Calculations on Ga4PAsBiSb (Pm) with PET-MAD-S 1.6 (machine-learned potential) (remark: without LO-TO splitting) yield a top zone-centre optical mode of 340 cm^-1.